When ordered AlP₀.₅As₀.₅ [#26] (under uniaxial strain of +1.5% in the [100] direction) is calculated with mBEEF, the strain energy is 1.998 meV/atom and the axial stress under uniaxial loading (tensile positive) is 1.955 GPa.
When HgZn2SeTe2 [Imm2] (-0.5% uniaxial strain along [010]) is calculated with r²SCAN, the lowest zone-center optical phonon frequency (negative if imaginary) is 26.87 cm-1.